Simulation summary

Q: What does PBEsol+DMFT give for Pd2CuAl (No. 65)?
A: The calculated energy band gap is 0.0 eV.

Q: What does DFT-PBEsol give for Cr3Al (No. 223)?
A: The calculated energy band gap is 0.0 eV.

Task: estimate the LAK result for AuPd (No. 59).
Answer: calculated energy band gap 0.0 eV

Q: What does DFT-HSE06 give for SrCaPt3Zn (No. 160) (pressurized to 10 GPa)?
A: The calculated energy band gap is 0.0 eV.

Task: estimate the GW (G₀W₀@HSE06) result for CsRbAgSb (No. 40) (+3% (001) biaxial strain, out-of-plane dimension fixed).
Answer: calculated energy band gap 2.0 eV

Task: estimate the DFT-PBEsol result for Sr6SeTe5 (No. 12).
Answer: calculated energy band gap 1.6 eV

Q: What does SOGGA11 give for Y2TaNbO8 (P2) (remark: doubtful: this method may have relaxed the cell to another structure than the given one)?
A: The calculated energy band gap is 4.1 eV.

Task: estimate the DFT-r2SCAN result for Ba3SrTa2O9 (P-3m1) (+2% biaxial strain in the (0001) plane, other dimensions held).
Answer: calculated energy band gap 3.8 eV

Task: estimate the mBEEF result for CaAg5 (No. 216).
Answer: calculated energy band gap 0.0 eV

Q: What does DFT-r2SCAN give for AgInCl4 (I-4)?
A: The calculated energy band gap is 3.0 eV.

In experiments on Cd0.4Zn0.6O (alloy, wurtzite, P63mc), the optical gap is 2.95 eV (direct, electrodeposited polycrystalline film, optical transmission).
Task: estimate the DFT-HSE06 result for ordered Cd0.4Zn0.6O (No. 8) (ε_[100] = +2.4%, uniaxial).
Answer: calculated energy band gap 1.6 eV

In the lab, unstrained BN (hexagonal, P63/mmc) shows a band gap of 5.97 eV (bulk).
Task: estimate the GFN1-xTB (tight binding) result for w-BN (ε_[1-100] = -1.2%, uniaxial).
Answer: calculated energy band gap 9.6 eV